First-principles data

## α-GaN, point defect N_Ga, charge +3, spin 1/2, about Cs symmetry, nucleus: N with 3 N at 1.30 to 1.39 Å, part of the defect, 2.92 Å from the atom with the most spin
DFT-HSE06 results
principal component of A(¹⁴N) with the smallest absolute value: 0.99 MHz
¹⁴N principal hyperfine coupling constant (middle by magnitude): 0.99 MHz
¹⁴N HFC tensor principal value of greatest magnitude: 2.72 MHz
core spin-polarisation contribution to the ¹⁴N Fermi contact term: -0.32 MHz

## zinc-blende BN, point defect O_N, charge 0, spin 1/2, about Td symmetry, nucleus: N with 4 B at 1.56 Å, 2.92 Å from the atom with the most spin, mean of 24 alike
DFT-HSE06 results
remark: this charge is never the stable one; may not be the lowest state of this charge; not fully relaxed; the cell is far too small for this state
principal component of A(¹⁴N) with the smallest absolute value: 1.54 MHz
¹⁴N principal hyperfine coupling constant (middle by magnitude): 1.65 MHz
¹⁴N HFC tensor principal value of greatest magnitude: 1.66 MHz
core spin-polarisation contribution to the ¹⁴N Fermi contact term: 0.14 MHz

## Si2N2O [#36], point defect Cu_Si, charge -1, spin 1, about C1 symmetry, nucleus: N with 2 Si at 1.69 Å and 1 Cu at 1.89 Å, 1.89 Å from the atom with the most spin
DFT-HSE06 results
principal component of A(¹⁴N) with the smallest absolute value: 14.1 MHz
¹⁴N principal hyperfine coupling constant (middle by magnitude): 18.2 MHz
¹⁴N HFC tensor principal value of greatest magnitude: 35.2 MHz
core spin-polarisation contribution to the ¹⁴N Fermi contact term: -7.62 MHz

## 4H-SiC [#186], O_i-N_C complex, 4H polytype, charge 0, spin 1/2, on the quasi-cubic site of C, about Cs symmetry, nucleus: N with 4 Si at 1.81 to 1.95 Å, part of the defect, 1.95 Å from the atom with the most spin
DFT-HSE06 results
remark: this charge is never the stable one
principal component of A(¹⁴N) with the smallest absolute value: 51.3 MHz
¹⁴N principal hyperfine coupling constant (middle by magnitude): 51.4 MHz
¹⁴N HFC tensor principal value of greatest magnitude: 56.2 MHz
core spin-polarisation contribution to the ¹⁴N Fermi contact term: -0.48 MHz

## wurtzite AlN [#186], point defect C_N, charge +2, spin 1/2, about Cs symmetry, nucleus: N with 4 Al at 1.84 to 1.91 Å, 3.16 Å from the atom with the most spin, mean of 2 alike
DFT-HSE06 results
remark: this charge is never the stable one; the ground state is unsure
principal component of A(¹⁴N) with the smallest absolute value: 3.46 MHz
¹⁴N principal hyperfine coupling constant (middle by magnitude): 3.48 MHz
¹⁴N HFC tensor principal value of greatest magnitude: 10.4 MHz
core spin-polarisation contribution to the ¹⁴N Fermi contact term: -2.17 MHz

## β-Si3N4 [#176], point defect Vac_Si, charge -3, spin 1/2, about Cs symmetry, nucleus: N with 3 Si at 1.72 to 1.78 Å, 2.83 Å from the atom with the most spin
DFT-HSE06 results
principal component of A(¹⁴N) with the smallest absolute value: 2.80 MHz
¹⁴N principal hyperfine coupling constant (middle by magnitude): 2.88 MHz
¹⁴N HFC tensor principal value of greatest magnitude: 5.29 MHz
core spin-polarisation contribution to the ¹⁴N Fermi contact term: -0.60 MHz

## wurtzite ZnO [P63mc], interstitial N, charge +1, spin 1, about Cs symmetry, nucleus: N with 1 O at 1.25 Å and 2 Zn at 2.07 Å, part of the defect and with the most spin
DFT-HSE06 results
principal component of A(¹⁴N) with the smallest absolute value: -15.3 MHz
¹⁴N principal hyperfine coupling constant (middle by magnitude): 28.1 MHz
¹⁴N HFC tensor principal value of greatest magnitude: 43.2 MHz
core spin-polarisation contribution to the ¹⁴N Fermi contact term: -32.6 MHz

## diamond (C), Vac_C-N_C complex, charge -2, spin 1/2, about Cs symmetry, nucleus: N with 3 C at 1.46 Å, part of the defect, 2.73 Å from the atom with the most spin
DFT-HSE06 results
principal component of A(¹⁴N) with the smallest absolute value: -2.30 MHz
¹⁴N principal hyperfine coupling constant (middle by magnitude): -2.54 MHz
¹⁴N HFC tensor principal value of greatest magnitude: -2.93 MHz
core spin-polarisation contribution to the ¹⁴N Fermi contact term: -0.05 MHz

## α-Al2O3, Vac_Al-N_O complex, charge -1, spin 1/2, about C1 symmetry, nucleus: N with 1 O at 1.42 Å and 2 Al at 2.00 to 2.01 Å, part of the defect and with the most spin
DFT-HSE06 results
principal component of A(¹⁴N) with the smallest absolute value: 0.71 MHz
¹⁴N principal hyperfine coupling constant (middle by magnitude): 2.35 MHz
¹⁴N HFC tensor principal value of greatest magnitude: 133 MHz
core spin-polarisation contribution to the ¹⁴N Fermi contact term: -43.4 MHz

## HfSiO4 [I41/amd], N on O's site, charge +2, spin 1/2, about C1 symmetry, nucleus: N with 1 O at 1.41 Å, 1 Si at 1.84 Å and 1 Hf at 2.19 Å, part of the defect and with the most spin
DFT-HSE06 results
remark: a lower, rearranged state exists
principal component of A(¹⁴N) with the smallest absolute value: -2.91 MHz
¹⁴N principal hyperfine coupling constant (middle by magnitude): -4.20 MHz
¹⁴N HFC tensor principal value of greatest magnitude: 124 MHz
core spin-polarisation contribution to the ¹⁴N Fermi contact term: -42.4 MHz